According to HSE06-D3//r2SCAN+rVV10, Hf(OiPr)4 adsorbed on dried amorphous SiO2, with strained, exposed Si and 1.4 free OH per nm² (coverage 0.34 per nm², reacted: split into HfC9H21O3 (on O and Si) and C3H7O (on Si), 1 Hf-O bond opened) (remark: the same calculation in r2SCAN+rVV10 missed its lab check; one small patch, and a learned potential made the glass; counts from the monomer, though the vapour can be largely dimers; the surface is metastable, as it has a lower form; other products may be lower) has a reactive adsorption energy from the gas (negative if exothermic) of -5.08 eV.

According to ωB97M-V//r2SCAN+rVV10, SiHMe3 adsorbed on bare α-Al2O3(0001) (coverage 0.73 per nm², reacted: split into SiC2H7 (on Al and O) and CH3 (on Al), 1 Si-C bond opened) (remark: not checked against measurements; other products may be lower) has a reactive adsorption energy from the gas (negative if exothermic) of -1.29 eV.

At the r2SCAN+rVV10 level, RuCp2 adsorbed on bare RuAl(110) (coverage 1.00 per nm², reacted: split into RuC10H9 (on Al and Ru) and H (on Ru), 2 Ru-C and 1 C-H bonds opened) (remark: this method missed its lab check; other products may be lower) shows a reactive adsorption energy from the gas (negative if exothermic) of -2.52 eV.

At the rev-vdW-DF2//r2SCAN+rVV10 level, HfCp2Cl2 adsorbed on hydroxylated monoclinic ZrO2(-111), with 4.5 bridging OH per nm² (coverage 0.75 per nm², reacted: split into HfC10H10Cl (on O) and Cl (on Zr), 1 Hf-Cl bond opened) (remark: not checked against measurements; other products may be lower) shows a reactive adsorption energy from the gas (negative if exothermic) of -1.63 eV.

According to rev-vdW-DF2//r2SCAN+rVV10, 2,2,6,6-tetramethyl-3,5-heptanedione (enol) adsorbed on Si(100)-(2×1), with one H on each dimer atom (coverage 0.42 per nm², reacted: C11H21O2 (with H from the surface, on Si)) (remark: not checked against measurements; other products may be lower) has a reactive adsorption energy from the gas (negative if exothermic) of -1.19 eV.

According to r2SCAN+rVV10, H2S on the clean bixbyite Y2O3(111) surface (coverage 0.52 per nm², reacted: split into SH (on Y) and H (on O), 1 S-H bond opened) (remark: not checked against measurements; other products may be lower) has a reactive adsorption energy from the gas (negative if exothermic) of -2.72 eV.

At the r2SCAN+rVV10 level, H2 precursor or reactant on an unpassivated β-Ga2O3(010) surface (coverage 0.73 per nm², reacted: split into H (on Ga) and H (on O), 1 H-H bond opened) (remark: the surface is metastable, as it has a lower form; other products may be lower) shows a reactive adsorption energy from the gas (negative if exothermic) of -1.06 eV.

At the r2SCAN+rVV10 level, hexafluoroacetylacetone (enol) adsorbed on fluorinated monoclinic HfO2(001), with 7.6 bridging F per nm² (coverage 0.95 per nm², reacted: split into C5HO2F6 (on Hf) and H (on O), 1 O-H bond opened) (remark: not checked against measurements; one of several forms of this termination; the surface is metastable, as it has a lower form; other products may be lower) shows a reactive adsorption energy from the gas (negative if exothermic) of -1.77 eV.

At the r2SCAN+rVV10 level, acetone adsorbed on Si0.5Ge0.5(100)-(2×1), with one H on each dimer atom (coverage 0.82 per nm², reacted: C3H7O (with H from the surface, on Si)) (remark: not checked against measurements; one random arrangement of the alloy; other products may be lower) shows a reactive adsorption energy from the gas (negative if exothermic) of -1.78 eV.

According to vdW-DF2, HfBr4 on the bare tungsten (110) surface (coverage 0.88 per nm², reacted: split into HfBr2 (on W) and 2 × Br (on W), 2 Br-Hf bonds opened) (remark: the same calculation in r2SCAN+rVV10 missed its lab check; other products may be lower) has a reactive adsorption energy from the gas (negative if exothermic) of -2.00 eV.

At the rev-vdW-DF2//r2SCAN+rVV10 level, MoCl5 on the bare Cu2O(111) surface (coverage 0.81 per nm², reacted: split into MoOCl3 (with O from the surface, on Cu and O) and 2 × Cl (on Cu), 2 Mo-Cl bonds opened) (remark: not checked against measurements; the surface is metastable, as it has a lower form; other products may be lower) shows a reactive adsorption energy from the gas (negative if exothermic) of -4.49 eV.

At the r2SCAN+rVV10 level, Zr(NEtMe)4 adsorbed on hydroxylated anatase TiO2(001), with 4.7 terminal OH per nm² (coverage 0.39 per nm², reacted: ZrC12H34N4 (with H2 from the surface, on O)) (remark: not checked against measurements; the real surface's reconstruction is left out; other products may be lower) shows a reactive adsorption energy from the gas (negative if exothermic) of -3.25 eV.